DFT results

According to r2SCAN+rVV10, a single adsorbed copper atom on (111)-oriented aluminum strained 3% in biaxial tension has a d_min(adatom–Al) at the saddle point of the lowest-energy hopping path of 2.34 angstrom, a h_TS of the easiest hop (zero at the clean surface's outermost atom) of 1.53 angstrom, a Bader charge at the transition state of the lowest-barrier hop of -1.19 e and a magnitude of the Hirshfeld atomic spin population N↑ − N↓ of the adatom at the easiest hop's saddle point of 0.00 Bohr magnetons.